Simulation summary

* chalcopyrite As2BeSi, electrons: r2SCAN + SOC 600 K Seebeck coefficient when doped to 1e+18 carriers per cubic centimeter -593 μV/K, 600 K Seebeck coefficient when doped to 1e+19 carriers per cubic centimeter -396 μV/K, 600 K Seebeck coefficient when doped to 1e+20 carriers per cubic centimeter -209 μV/K, 600 K Seebeck coefficient when doped to 1e+21 carriers per cubic centimeter -76 μV/K
* orthorhombic ordered Ba0.5Sr1.5Si (Pmc2_1): r²SCAN C44 17.1 GPa, C55 24.1 GPa, C66 16.4 GPa
* trigonal YbI2 (ytterbium(II) iodide) (P-3m1): r2SCAN+rVV10 formation energy -1.74 eV atom⁻¹
* monoclinic F2NaO2V (P2_1), at 300 K: r²SCAN κL,a 2.0 W/(m·K), lattice thermal conductivity along the b axis 4.0 W/(m·K), lattice thermal conductivity along [001] 1.6 W/(m·K)
* rhombohedral ZrSe2 (zirconium diselenide) (R-3m), at 300 K: r2SCAN+rVV10 frequency at 50% cumulative lattice thermal conductivity for 100 nm grains 59 1/cm, frequency at 90% cumulative lattice thermal conductivity for 100 nm grains 155 1/cm
* MgCoSiO4 (Pnma), at 300 K: r2SCAN+U 50% thermal conductivity accumulation frequency 83 1/cm, 90% thermal conductivity accumulation frequency 215 1/cm
* monoclinic O3SnTi (P2_1/m), electrons: HSE06 + SOC largest ratio of power factor to scattering time at 300 K 18 ×10¹⁰ W/(m K² s), largest ratio of power factor to scattering time at 600 K 36 ×10¹⁰ W/(m K² s), largest ratio of power factor to scattering time at 900 K 40 ×10¹⁰ W/(m K² s)
* monoclinic B2Na2O7Y2 (P2_1/c), at 300 K: r²SCAN a-axis lattice thermal conductivity of a single 100 nm grain 1.2 W/(m·K), grain-interior phonon thermal conductivity parallel to b at 100 nm grain size 1.4 W/(m·K), grain-interior phonon thermal conductivity parallel to c at 100 nm grain size 1.4 W/(m·K)
* orthorhombic lanthanum indate, at 600 K: r²SCAN lattice contribution to the thermal conductivity 2.1 W/(m·K), κL (isotopically pure) 2.1 W/(m·K), phonon thermal conductivity κph in grains of size 100 nm 1.8 W/(m·K), thermal diffusivity due to phonons 0.76 mm²/s, ρc_v 2.80 MJ/(m³ K), mode-heat-capacity-weighted average anharmonic linewidth as a percentage of frequency 7.8
* tetragonal Ge2MnO6 (P4_2/mnm): r2SCAN+U magnetization M 0.33 Bohr magnetons per atom
* tetragonal Ge2Ni2Sr (I4/mmm): r²SCAN vibrational free energy at 50 K 27 meV/atom, vibrational free energy at 100 K 23 meV/atom, vibrational free energy at 200 K 1 meV/atom, vibrational free energy at 298 K -32 meV/atom, vibrational free energy at 600 K -176 meV/atom, vibrational free energy at 1000 K -427 meV/atom
* SrPtAs (P63/mmc): r²SCAN percentage lattice strain Δa/a at 1% volume dilatation 0.20, percentage change in lattice constant c for a volume change of 1% 0.61
* orthorhombic Bi2SSe2 (Immm), electrons: HSE06 + SOC peak relaxation-time-normalized power factor at 300 K with S at least 100 μV K⁻¹ in absolute value 3.6 ×10¹⁰ W/(m K² s), peak relaxation-time-normalized power factor at 600 K with S at least 100 μV K⁻¹ in absolute value 39 ×10¹⁰ W/(m K² s)
* H-type lanthanum disilicate (P-1): r²SCAN Fröhlich polaron coupling constant for holes 10.6, average ħω_LO 56 meV
* half-Heusler NiSbY: r²SCAN wavenumber shift per unit pressure of the highest-lying mode 3.5 cm-1/GPa, −∂ln ν/∂ln V for the topmost phonon mode 1.74, smallest Gruneisen parameter of phonon modes at 50 cm-1 and above 1.74, B 98 GPa
* CaSn5Te6 (C2/m): r2SCAN + SOC (remark: The undoped crystal's own electrons and holes change the coefficient by 10 μV/K or more up to 10¹⁸ per cm³ at 600 K and up to 10¹⁹ at 900 K, and the second set's often at heavier doping and lower temperature too. Those values hang on the gap, and on giving electrons and holes the same relaxation time. r2SCAN usually makes a gap too narrow. HSE06 gives these bands a gap of 0.51 eV) undoped Seebeck coefficient along the third-best conducting direction at 300 K 22 μV/K, undoped Seebeck coefficient along the third-best conducting direction at 600 K -11 μV/K, undoped Seebeck coefficient along the third-best conducting direction at 900 K 102 μV/K
* triclinic AuF6Pd (P-1), at 300 K: r2SCAN+rVV10 median phonon mean free path for heat conduction 11 nm, median heat-carrier speed 2.1 km s⁻¹, median τ of heat-carrying phonons 5.1 ps
* orthorhombic O2Rb2Sn (P2_12_12_1): r²SCAN powder d_eff 1.56 pm/V, maximum SHG coefficient d for parallel pump and harmonic polarizations 2.13 pm/V, Miller's delta 0.095 pm/V
* tetragonal BeCd3Te4 (I-42m): r2SCAN and r2SCAN+rVV10 static relative permittivity 10.3
* triclinic CeHf3O8 (P1): r²SCAN percentage lattice strain Δa/a at 1% volume dilatation 0.29, percent change in lattice parameter b per 1% change in volume 0.34, percentage change in lattice constant c for a volume change of 1% 0.37
* trigonal As2CaMg2 (P-3m1): r²SCAN (remark: without LO-TO splitting) ω_max(Γ) 282 1/cm
* orthorhombic CaMnO6SrTi (Pma2): r2SCAN+U (remark: has imaginary modes) min. phonon freq. (imag. as negative) -89 1/cm, highest lattice vibrational frequency 868 1/cm, highest long-wavelength LO phonon frequency ωLO 862 1/cm
* tetragonal CaGa3Zn (I-4m2): r²SCAN dimensionless electron–phonon coupling (EPC) strength λ 0.33, percentage of the electron-phonon coupling constant λ from the three lowest branches 37 %, SC transition temperature (Tc) 0.00 K, anisotropic Tc 0.00 K, γ (with electron-phonon mass enhancement) 3.1 mJ/(K² mol of formula units), density of states at the Fermi level for both spins 0.20 per eV per atom
* wurtzite gallium nitride, electrons: HSE06 + SOC 900 K Seebeck coefficient when doped to 1e+18 carriers per cubic centimeter -435 μV/K, 900 K Seebeck coefficient when doped to 1e+19 carriers per cubic centimeter -243 μV/K, 900 K Seebeck coefficient when doped to 1e+20 carriers per cubic centimeter -89 μV/K
* triclinic Bi4O11Ta2 (P-1), holes: HSE06 + SOC 600 K Seebeck coefficient when doped to 1e+18 carriers per cubic centimeter 755 μV/K, 600 K Seebeck coefficient when doped to 1e+19 carriers per cubic centimeter 556 μV/K, 600 K Seebeck coefficient when doped to 1e+20 carriers per cubic centimeter 358 μV/K, 600 K Seebeck coefficient when doped to 1e+21 carriers per cubic centimeter 157 μV/K
* VFe2Ni (P4/mmm): GGA-PBEsol resistivity ρa at T = 300 K 18 μΩ-cm, resistivity ρc at T = 300 K 18 μΩ-cm
* monoclinic Ag3S2SbSe2 (C2), holes: HSE06 + SOC 600 K Seebeck coefficient when doped to 1e+18 carriers per cubic centimeter 589 μV/K, 600 K Seebeck coefficient when doped to 1e+19 carriers per cubic centimeter 394 μV/K, 600 K Seebeck coefficient when doped to 1e+20 carriers per cubic centimeter 225 μV/K, 600 K Seebeck coefficient when doped to 1e+21 carriers per cubic centimeter 119 μV/K
* orthorhombic AgAuBaSe2 (Cmme): HSE06 + SOC intrinsic σ/τ at 600 K 3.1e-05 ×10¹⁸ per Ω m s, intrinsic σ/τ at 900 K 0.0034 ×10¹⁸ per Ω m s
* Ca2Ge (Pnma): r2SCAN + SOC (remark: The undoped crystal's own electrons and holes change the coefficient by 10 μV/K or more up to 10¹⁸ per cm³ at 600 K and up to 10¹⁹ at 900 K, and the second set's often at heavier doping and lower temperature too. Those values, of which some even have their sign reversed, hang on the gap, and on giving electrons and holes the same relaxation time. r2SCAN usually makes a gap too narrow. HSE06 gives these bands a gap of 0.74 eV) intrinsic c-axis thermopower at 300 K -471 μV/K, intrinsic c-axis thermopower at 600 K -335 μV/K, intrinsic c-axis thermopower at 900 K -312 μV/K
* chalcopyrite silver aluminum selenide (I-42d), at 300 K: r²SCAN force from third-order IFCs as % of that from second-order IFCs at classical thermal displacements 22, four-phonon scattering as a percentage of all scattering of heat-carrying phonons 35, percentage contribution of tunneling to thermal conductivity 15
* CuZnRhO4 (Imma), at 300 K: r²SCAN 50% thermal conductivity accumulation frequency 63 1/cm, 90% thermal conductivity accumulation frequency 144 1/cm
* monoclinic I4PbSr4 (C2/m), at 300 K: r2SCAN+rVV10 κL,a 0.61 W/(m·K), lattice thermal conductivity along the b axis 1.3 W/(m·K), lattice thermal conductivity along [001] 0.89 W/(m·K)